Simulation summary

HSE06 hybrid DFT gives tetragonal Co8 Cu4 Ni1 Pd2 Pt1 (#139) (remark: doubtful: it includes the strain energy of another functional's geometry) a mixing enthalpy with respect to P4/mmm Cu2PdCo4Ni and P4/mmm Cu2PdCo4Pt of 4.370 meV atom⁻¹.